r²SCAN+rVV10 gives rhombohedral KCu₂AsBr₆ (R3̄) an electron density of states mass of 2.1 m_e, an effective density of conduction states at 300 K of 7.4e+19 per cm³, a distance to the next conduction band of 0.35 eV, a hole mass of 5.7 m_e, a hole density of states mass of 14 m_e and an effective density of valence states at 300 K of 1.3e+21 per cm³.
r²SCAN+rVV10 gives tetragonal Tl₆SI₄ (P4/mnc) a mean Bader charge (Tl) of 0.55 e, a mean Bader charge (S) of -1.00 e and a mean Bader charge (I) of -0.58 e.
r²SCAN predicts that monoclinic Pd₃Pt₂Sb₂ (C2/m) has a field gradient Vzz (Sb) of -6.03 ×10²¹ V/m², a field gradient's asymmetry (Sb) of 0.38, a quadrupole coupling size (Sb) of 79.2 MHz and a highest NQR line (Sb) of 23.1 MHz.
r²SCAN+rVV10 gives triclinic C₁₇H₁₂FN₃OS₂ (P1̄) a nearest neighbours (C–H) of 1.08 Å, a nearest neighbours (C–O) of 1.22 Å, a nearest neighbours (C–N) of 1.31 Å, a nearest neighbours (C–F) of 1.35 Å, a nearest neighbours (C–C) of 1.38 Å and a nearest neighbours (C–S) of 1.73 Å.
r²SCAN+U+rVV10 predicts that monoclinic Tl₂AgMnBr₆ (C2/m) has a magnetisation of 0.16 T and a spin polarisation at Fermi level of 100 %.
r²SCAN gives hexagonal FeNi₆Cu (P6̄m2) an energy of formation of 0.0 eV per atom.
r²SCAN predicts that orthorhombic Ti₃ZnC (Cmcm) has an interband ε2 (3 eV) of 13 and an interband ε2 (5 eV) of 9.3.
r²SCAN predicts that orthorhombic LaRhSn (Pnma) has a resistivity times mean free path along worst axis of 43.3 ×10⁻¹⁶ Ω m².
r²SCAN gives Ti2VGaC (P4/mmm) a volume of 14 Å³ per atom.
r²SCAN predicts that cubic SrLaAuZn (F4̄3m) has an interband ε2 (3 eV) of 3.9 and an interband ε2 (5 eV) of 5.5.
r²SCAN predicts that Rb4KF6 (R-3c) has a volume of 21 Å³ per atom.
r²SCAN predicts that tetragonal YbRuIrSi₂ (I4̄m2) has a colour CIELAB (L*) of 74, a colour CIELAB (a*) of 0.00, a colour CIELAB (b*) of 4 and a colour CIELAB (C*) of 4.
r²SCAN gives Ir3ZnB2 (Pmma) a mean Bader basin volume (Ir) of 16.0 Å³, a mean Bader basin volume (Zn) of 10.8 Å³ and a mean Bader basin volume (B) of 6.1 Å³.
r²SCAN gives tetragonal Hf₃TcRu₂ (P4/mmm) a nearest neighbours (Hf–Ru) of 2.79 Å and a nearest neighbours (Hf–Tc) of 2.79 Å.
r²SCAN gives monoclinic Fe₂VS₄ (Cm) a bulk over shear modulus of 1.77, a longitudinal sound speed of 5.59 km/s, a transverse sound speed of 3.17 km/s, a mean sound speed of 3.53 km/s, a Debye temperature of 412 K and a minimum lattice thermal conductivity of 1.0 W/(m K).
r²SCAN gives tetragonal ScRh₂Ge₂ (I4/mmm) a volume of 17 Å³ per atom.
r²SCAN gives orthorhombic Cu₄TeS₃ (Pmn2₁) a states at Fermi level with spin-orbit coupling of 0.68 per eV per atom.
r²SCAN gives orthorhombic Ru₃Ir (Pmm2) a colour CIELAB (L*) of 87, a colour CIELAB (a*) of -2, a colour CIELAB (b*) of -2 and a colour CIELAB (C*) of 3.
r²SCAN+rVV10 gives orthorhombic gallium sesquitelluride (Imm2) an elastic constant (C44) of 24.3 GPa, an elastic constant (C55) of 23.7 GPa and an elastic constant (C66) of 9.2 GPa.
r²SCAN+rVV10 gives cubic Cs₂LiAsI₆ (Fm3̄m) a mean electron mass of 0.35 electron masses.
r²SCAN+rVV10 predicts that monoclinic AgTeSe₃ (C2/m) has a colour CIELAB (L*) of 81, a colour CIELAB (a*) of -1, a colour CIELAB (b*) of -1 and a colour CIELAB (C*) of 1.
r²SCAN gives tetragonal Sc₂Ir₃PtSi₄ (P4̄m2) an electrons per atom (filled shells, Sc 3d) of 1.8, a band centre from the Fermi level (filled shells, Sc 3d) of -2.25 eV, an electrons per atom (filled shells, Ir 5d) of 8.2, a band centre from the Fermi level (filled shells, Ir 5d) of -3.69 eV, an electrons per atom (filled shells, Pt 5d) of 8.9 and a band centre from the Fermi level (filled shells, Pt 5d) of -4.83 eV.
r²SCAN gives orthorhombic KLiMoO₄·H₂O (Pbca) a nearest neighbours (O–H) of 0.98 Å, a nearest neighbours (Mo–O) of 1.74 Å, a nearest neighbours (Li–O) of 1.90 Å and a nearest neighbours (K–O) of 2.78 Å.
r²SCAN gives hexagonal ZrAgZn (P6̄m2) a shear modulus of 42.1 GPa, a Young's modulus of 112 GPa, a Poisson ratio of 0.33, a density of 8.27 g/cm³, a hydrostatic bulk modulus of 110 GPa and a universal anisotropy index of 1.3.